[DFT (r2SCAN)] CuZnSc2GaO6 (P2/m, no. 10): mean surface energy of the equilibrium shape = 0.64 J/m², share of the equilibrium shape on its main form of face = 58 %, flatness of the equilibrium shape = 2.55, elongation of the equilibrium shape = 1.01, sphericity of the equilibrium shape = 0.74, formation energy of a 5 nm particle = -2.513 eV per atom
[DFT (r2SCAN)] Sc3Hf2Si3 (P63/mcm), (10-12) surface: work function = 3.86 eV
[DFT (r2SCAN)] HfNb4C3NH (Cm, no. 8), (010) surface plane: surface energy = 1.79 J/m2
[DFT (r2SCAN)] Li2LuHfN3 (R3m): density = 8.87 g/cm³, energy above competing phases = 33 meV/atom, cohesive energy = 5.56 eV/atom